copper (Cu) in Fm3̄m, cubic, in uniaxial strain normal to (100), lateral lattice held
functional: DFT-r2SCAN
remark: past the first instability in r2SCAN
distance between the Cu-Cu neighbours that the load stretches most (at 30% tensile strain): 2.930 Å
distance between the Cu-Cu neighbours that the load stretches most (at 33% tensile strain): 2.973 Å
distance between the Cu-Cu neighbours that the load stretches most (at 36% tensile strain): 3.016 Å
distance between the Cu-Cu neighbours that the load stretches most (at 39% tensile strain): 3.059 Å
distance between the Cu-Cu neighbours that the load stretches most (at 42% tensile strain): 3.103 Å